* (101)-oriented α-cristobalite SiO2 with surface Si–H species at an areal density of 4.9 nm⁻², reaction Si-H* + SiMe3(NMe2) → Si-NMe2* + SiHMe3 (SiMe3(NMe2) = (dimethylamino)trimethylsilane), lateral cell area 1.63 nm², under 10 Pa of gas: transition-state theory on HSE06-D3(BJ)//r2SCAN+rVV10 (remark: r2SCAN+rVV10 missed its lab check on sticking probabilities) log10 of the net rate per site in s⁻¹ at 150 °C, for this reaction in the absence of competing ones -14.9, log10 of the net rate per site in s⁻¹ at 250 °C, for this reaction in the absence of competing ones -12.6, log10 of the net rate per site in s⁻¹ at 350 °C, for this reaction in the absence of competing ones -11.0, log10 of the net rate per site in s⁻¹ at 450 °C, for this reaction in the absence of competing ones -9.9
* clean Ru(0001) surface, reaction [I]* + Hf(NMe2)4 → NMe2* + [I]Hf(NMe2)3* (Hf(NMe2)4 = tetrakis(dimethylamido)hafnium) at a full inhibitor layer of iodoethane (bound by EtI → C2H4* + I* + ½ H2; 2.5 per nm²), less one molecule per cell,, lateral cell area 1.57 nm², under 10 Pa of gas: transition-state theory on optB88-vdW//r2SCAN+rVV10 (remark: not checked against measurements; the product can fall back, so it assumes a further step that takes 1 s; with estimated vibrations) log10 of the net rate per site in s⁻¹ at 150 °C, for this reaction in the absence of competing ones -12.6, log10 of the net rate per site in s⁻¹ at 250 °C, for this reaction in the absence of competing ones -14.0, log10 of the net rate per site in s⁻¹ at 350 °C, for this reaction in the absence of competing ones -15.0
* amorphous Si3N4 with 4.3 NH2 and 4.3 NH per nm², reaction [C5H9O2]* + Mo(CO)6 → [C5H9O2]Mo(CO)5* + CO at a full inhibitor layer of pivalic acid (bound by tBuCOOH + NH2* → C5H9O2* + NH3; 3.4 per nm²), 1.16 nm² cell, gas at 10 Pa: transition-state theory on ωB97M-V//r2SCAN+rVV10 (remark: not checked against measurements; from a constrained structure, not a true saddle; its edge-sharing tetrahedra may be unusually reactive; one patch of a glass that a learned potential made; the slab has a lower form; with estimated vibrations) log10 of the net rate per site in s⁻¹ at 150 °C, for this reaction in the absence of competing ones -14.7, log10 of the net rate per site in s⁻¹ at 250 °C, for this reaction in the absence of competing ones -12.0, log10 of the net rate per site in s⁻¹ at 350 °C, for this reaction in the absence of competing ones -10.1
* amorphous Al2O3 with 7.2×10¹⁴ OH/cm², reaction O-H* + Ta(NMe2)5 → O-Ta(NMe2)4* + HNMe2 (Ta(NMe2)5 = pentakis(dimethylamido)tantalum), lateral cell area 1.11 nm², under 10 Pa of gas: transition-state theory on r2SCAN+rVV10 (remark: this method missed its lab check on sticking probabilities; crowded by its periodic images; includes a rearrangement of the surface; one patch of a glass that a learned potential made; other bonds change too; the slab has a lower form) log10 of the net rate per site in s⁻¹ at 150 °C, for this reaction in the absence of competing ones 4.1, log10 of the net rate per site in s⁻¹ at 250 °C, for this reaction in the absence of competing ones 4.1, log10 of the net rate per site in s⁻¹ at 350 °C, for this reaction in the absence of competing ones 4.0, log10 of the net rate per site in s⁻¹ at 450 °C, for this reaction in the absence of competing ones 4.0